Simulation summary

r2SCAN+U shifted to the HSE06 gap predicts that monoclinic Co2OF3 in C2/m, no. 12 has a n(0) of 2.02, an ion-clamped dielectric constant of 4.09, a real part of the complex refractive index at 589 nm of 2.47, a Δn (long-wavelength limit) of 0.145, a birefringence at 589 nm of 0.516 and a direct absorption edge (α = 1 μm⁻¹) of 2.16 eV.
r2SCAN shifted to the HSE06 gap predicts that trigonal CdRuTeO6 in P-31c, no. 163 has a n(0) of 2.56, an ion-clamped dielectric constant of 6.55, a real part of the complex refractive index at 589 nm of 3.50, a Δn (long-wavelength limit) of 0.991, a birefringence at 589 nm of 2.641 and a direct absorption edge (α = 1 μm⁻¹) of 1.88 eV.
r2SCAN+U shifted to the HSE06 gap gives rhombohedral CuFe2(PO4)3 in R-3c, no. 167 a n(0) of 2.71, an ion-clamped dielectric constant of 7.35, a real part of the complex refractive index at 589 nm of 1.23, a Δn (long-wavelength limit) of 0.241, a birefringence at 589 nm of 0.195 and a direct absorption edge (α = 1 μm⁻¹) of 1.09 eV.
r2SCAN shifted to the HSE06 gap predicts that trigonal La3Zn3Ge2SbO14 in P321, no. 150 has a n(0) of 1.87, an ion-clamped dielectric constant of 3.50, a real part of the complex refractive index at 589 nm of 1.90, a Δn (long-wavelength limit) of 0.014, a birefringence at 589 nm of 0.014 and an Abbe number of 44.
r2SCAN+U shifted to the HSE06 gap predicts that SrNiF4 in Cmcm has a n(0) of 1.51, an ion-clamped dielectric constant of 2.28, a real part of the complex refractive index at 589 nm of 1.52, a Δn (long-wavelength limit) of 0.020, a birefringence at 589 nm of 0.021 and an Abbe number of 73.
r2SCAN shifted to the HSE06 gap gives orthorhombic Nd3TaO7 in Cmcm, no. 63 a n(0) of 2.05, an ion-clamped dielectric constant of 4.18, a real part of the complex refractive index at 589 nm of 2.09, a Δn (long-wavelength limit) of 0.023, a birefringence at 589 nm of 0.025 and an Abbe number of 37.
r2SCAN+rVV10 shifted to the HSE06 gap gives monoclinic RbTlBeCl4 in P21/m, no. 11 a n(0) of 1.78, an ion-clamped dielectric constant of 3.16, a real part of the complex refractive index at 589 nm of 1.81, a Δn (long-wavelength limit) of 0.014, a birefringence at 589 nm of 0.017 and an Abbe number of 35.
r2SCAN+rVV10 shifted to the HSE06 gap predicts that triclinic AuAlBr3Cl in P1, no. 1 has a n(0) of 1.86, an ion-clamped dielectric constant of 3.44, a real part of the complex refractive index at 589 nm of 1.90, a Δn (long-wavelength limit) of 0.165, a birefringence at 589 nm of 0.178 and an Abbe number of 31.